Calculations on the vacancy-H pair (V_{Si}–H_{i}) in diamond cubic Si (Fd-3m) (charge 0, spin 1/2, about Cs symmetry, nucleus: Si with 4 Si at 2.36 Å, 3.8 Å from the atom with the most spin) with DD-PBE0 on HSE06 geometries (remark: the isotropic part lacks core polarization) yield an isotropic ²⁹Si hyperfine coupling a of -25.1 MHz and an axial ²⁹Si hyperfine coupling b (A∥ = a + 2b) of -4.76 MHz.